First-principles data

With ωB97M-V//ωB97X-D3(BJ), we obtain for electron-impact dissociative attachment of SeO(OH) gas forming Se(OH) and O⁻ (remark: not checked against measurements) an Eth (thermochemical, 0 K) of 2.57 eV.
Calculations on the gas-phase dissociative electron attachment e⁻ + n-C6H14 → CH3CH2CH2CH2CH2⁻ + CH3 (parent molecule: hexane) with CCSD(T)//ωB97X-D3(BJ) (remark: not checked against measurements) yield an Eth (thermochemical, 0 K) of 3.76 eV.
With CCSD(T)//ωB97X-D3(BJ), we obtain for the gas-phase dissociative electron attachment e⁻ + AsF5 → AsF4⁻ + F (remark: not checked against measurements) an Eth (thermochemical, 0 K) of 0.19 eV.
Calculations on the gas-phase dissociative electron attachment e⁻ + SiCl2(NEt2) → SiCl2 + NEt2⁻ with PBE0-D3(BJ)//ωB97X-D3(BJ) (remark: not checked against measurements) yield an Eth (thermochemical, 0 K) of 1.72 eV.
Calculations on the formation of [CF₃]⁻ and rearranged [CHF₂CH₂]⁺ from CF₃CH₂CHF₂(g) by an electron-impact ion-pair process (parent molecule: 1,1,1,3,3-pentafluoropropane) with CCSD(T)//ωB97X-D3(BJ) (remark: not checked against measurements) yield an Eth (thermochemical, 0 K) of 10.13 eV.
Calculations on the gas-phase ion-pair formation e⁻ + BMe2(CH2tBu) → BMe(CH2tBu)⁺ + CH3⁻ + e⁻ with r2SCAN-D4//ωB97X-D3(BJ) (remark: not checked against measurements) yield an Eth (thermochemical, 0 K) of 9.92 eV.
With CCSD(T)//ωB97X-D3(BJ), we obtain for the polar dissociation of an isolated GeCl(OH) molecule to GeCl⁺ and OH⁻ by electron impact (remark: not checked against measurements) an Eth (thermochemical, 0 K) of 10.08 eV.
With PBE0-D3(BJ)//ωB97X-D3(BJ), we obtain for the gas-phase dissociative ionization e⁻ + LuCl → Lu + Cl⁺ + 2 e⁻ (remark: not checked against measurements; includes a large, rough spin-orbit shift; an atom's spin-orbit lowering may be too small) an Eth (thermochemical, 0 K) of 18.50 eV.
Calculations on the gas-phase dissociative electron attachment e⁻ + BH2Ph → BH2⁻ + Ph with PBE0-D3(BJ)//ωB97X-D3(BJ) (remark: not checked against measurements; a ground state's spin is unsure) yield an Eth (thermochemical, 0 K) of 4.62 eV.
With B2GP-PLYP-D3(BJ)//ωB97X-D3(BJ), we obtain for dissociative ionization of gaseous SbClBr into SbBr + Cl⁺ + 2 e⁻ by electron impact (remark: not checked against measurements) an Eth (thermochemical, 0 K) of 16.03 eV.
With r2SCAN-D4//ωB97X-D3(BJ), we obtain for the gas-phase dissociative electron attachment e⁻ + CHI → CI⁻ + H (remark: not checked against measurements; a ground state's spin is unsure) an Eth (thermochemical, 0 K) of 1.42 eV.
With CCSD(T)//ωB97X-D3(BJ), we obtain for the gas-phase ion-pair formation e⁻ + AlMe(SMe) → AlMe⁺ + SMe⁻ + e⁻ (remark: not checked against measurements) an Eth (thermochemical, 0 K) of 8.33 eV.
With B2GP-PLYP-D3(BJ)//ωB97X-D3(BJ), we obtain for electron-impact dissociative attachment of NiCl₂ gas forming NiCl and Cl⁻ (remark: not checked against measurements; spin-contaminated; an electronic state is unsure) an Eth (thermochemical, 0 K) of 0.77 eV.
Calculations on the gas-phase dissociative electron attachment e⁻ + Al(NCO)2 → Al(NCO)⁻ + NCO with r2SCAN-D4//ωB97X-D3(BJ) (remark: not checked against measurements) yield an Eth (thermochemical, 0 K) of 3.05 eV.
With CCSD(T)//ωB97X-D3(BJ), we obtain for the gas-phase ion-pair formation e⁻ + BMe2Br → BMeBr⁺ + CH3⁻ + e⁻ (remark: not checked against measurements) an Eth (thermochemical, 0 K) of 11.02 eV.
Calculations on the EI fragmentation GeCl(OH)₃ + e⁻ → [OH]⁺ + GeCl(OH)₂ + 2e⁻ (gas phase) with ωB97M-V//ωB97X-D3(BJ) (remark: not checked against measurements) yield an Eth (thermochemical, 0 K) of 17.27 eV.